gas-phase dissociative electron attachment e⁻ + AlH(NMe2)2 → Al(NMe2)2 + H⁻ by B2GP-PLYP-D3(BJ)//ωB97X-D3(BJ) (remark: not checked against measurements) -> 0 K thermochemical threshold energy 3.13 eV
SnO2 (P42/mnm) with As on 6.25% of the Sn sites (1.7×10²¹ cm⁻³), periodic array of neutral dopants, at the undoped r2SCAN lattice, no spin-orbit coupling by LAK on r2SCAN geometries (remark: the same calculation in HSE06 missed its lab check) -> increase in the optical gap ΔE_g,opt (undoped host, rigid bands, equal electron density) 1.776 eV, optical effective mass of the undoped host in the rigid-band approximation at the same electron concentration 0.454 m_e, unscreened Drude plasma frequency of the pure host with equivalent rigid-band electron doping 2.29 eV
aqueous cleavage of the Si-O bond of SiF3-OSO2OH (a cluster model of SiO2 in sulfuric acid) by acid hydrolysis with H3O⁺, 3 added explicit waters, c(etchant) = 1 mol/L, along the associative path by ωB97M-V/SMD//B3LYP-D4 (remark: this method missed its lab check; probably too high, as the hydronium must stay beside the bond) -> Gibbs free energy change at 25 °C on going from the separated reactants to transition state 4 (breaking of the Si-O bond) 10.2 kJ/mol, Gibbs free energy of the product complex relative to the separated reactants at 25 °C -2.7 kJ/mol
anatase TiO2 with 1 P for Ti and 1 N for O in 8 formula units, lowest arrangement found, stress-free, space group P1, the ideal anatase cell's axes a ≤ b, single domain at 0 K and fixed strain by r2SCAN+rVV10 with PBEsol's Born charges and ε∞ (remark: this method missed its lab check; the cell is polar, so this may be a frozen ferroelectric's response) -> mean zero-frequency dielectric permittivity ε(0) 40.2, static κ along the a axis 45.2, b-axis static dielectric constant 53.8, c-axis static dielectric constant 21.7
F⁻ production by DEA to gas-phase IF3 with IF2 as the neutral fragment by ωB97M-V//ωB97X-D3(BJ) (remark: not checked against measurements) -> 0 K thermochemical threshold energy -0.37 eV
tetragonal ZrO2 (space group P4_2/nmc), Pd substitutional on Zr (PdZr) by hybrid DFT (HSE06) -> r_min(Pd–O), charge state q = +6 1.88 angstrom, off-center distance of the Pd dopant, charge state +6 0.79 angstrom, r_min(Pd–O), charge state q = +2 1.92 angstrom, off-center distance of the Pd dopant, charge state +2 0.28 angstrom, r_min(Pd–O), charge state q = 0 1.97 angstrom, off-center distance of the Pd dopant, charge state 0 0.42 angstrom
SiH on the (0001) surface of ruthenium by rev-vdW-DF2 (remark: this method missed its lab check) -> formation energy referenced to gas-phase SiH4 and H2 -1.64 eV
tungsten cluster (n = 4) on a bare GaN(10-10) substrate by r2SCAN+rVV10 (remark: this method missed its lab check; reactions weren't searched for, so a lower one may exist) -> energy of the surface-bond-breaking configuration relative to the lowest-energy intact configuration -1.84 eV
reaction SiBr* + H* → HBr* + Si* on Si-terminated C49-TiSi2(021) (axes a < c < b) by rev-vdW-DF2 (remark: this method missed its lab check) -> E_act vs. separately adsorbed reactants 1.60 eV
amorphous InGaZnO_x (In/Ga/Zn molar ratio 3/2/1), O atom (bonded to 2 In and 1 Ga at 1.81 to 2.15 Å), melt-quench model no. 2, without defects by DFT (r2SCAN) (remark: such values missed their lab check; a learned potential made the glass) -> electric quadrupole coupling constant C_Q of the O-17 nucleus 4.15 MHz, EFG tensor asymmetry 0.10
SiClI3(ads) → SiI3(ads) + Cl(ads) on Si-terminated tetragonal MoSi2(112) by rev-vdW-DF2 (remark: not checked against measurements; an adsorbate has partly split) -> reaction energy with each species adsorbed separately -0.35 eV
gaseous GaMe3(NHMe2), name: (dimethylamine)trimethylgallium by ωB97M-V without VV10//ωB97X-D3(BJ) (remark: not checked against measurements) -> static isotropic electronic polarizability α_iso 15.6 Å^3
cubic Mo (space group Im-3m), interstitial O paired with Al substituting for Mo, separated by 2.57 Å, 2 host atoms adjacent to both, 5 Mo around O, 108-site supercell by DFT (r2SCAN) -> relaxation volume difference ΔΩ_rel (pair minus sum of isolated defects) 0.5 Å^3, maximum displacement d_max of the host atoms 0.35 angstrom, Al Bader charge 1.06 e, minimum Al-Mo distance 2.70 angstrom, off-center displacement of Al 0.11 angstrom, O Bader charge -1.28 e
In2O3 (Ia-3) with Sn on 3.12% of the In sites (9.5×10²⁰ cm⁻³), periodic array of neutral dopants, site beside 6 O, at the undoped r2SCAN lattice, site symmetry -3, no spin-orbit coupling by TASK on r2SCAN geometries (remark: not checked against measurements; another form is close in energy, and other methods may prefer it) -> Fermi velocity relative to that of the undoped band, corrected for supercell zone folding 1, unfolded-band spectral weight at k_F 98 %, proportion of the band's wavefunction weight on Sn sites at E = E_F 3.3 %, site-projected band weight at the Fermi surface (replaced atom, before doping) 1.7 %
monoclinic InGaZnO4 (space group P2/m), S substitutional on O (SO), cations ordered, O site, first shell of 2 Ga + 2 Zn with mean distance 2.03 Å, m_tot = 0 μB at q = +2 and 1 μB at q = +1, metastable (not lowest-energy) state at q = +2 by DFT (r2SCAN) (remark: one charge is never the lowest (negative U); one charge would lose its carrier to a band; from an extrapolated curve; such values missed their lab check) -> E_rel (q = +2, from the q = +1 geometry) 0.76 eV, E_rel (q = +1, from the q = +2 geometry) 3.07 eV
Si nitride Si-N bond cleavage by OH⁻ (Si(NH2)2F-N(SiH3)2 cluster, aqueous phase), 3 added explicit waters, c(etchant) = 1 mol/L, along the associative path by r2SCAN-D4/SMD//B3LYP-D4 (remark: this method missed its lab check; probably overstates the barrier, as another protonated group would leave first; ωB97M-V's Si-N barriers are far below those from measured etch rates) -> Gibbs free energy of activation ΔG‡ at 25 °C for the greatest climb from the reactants or any previously reached minimum (whether or not on the path) 48.7 kJ/mol, log10 of the Eyring rate constant per bond (s⁻¹) at 25 °C and 1 M etchant 4.3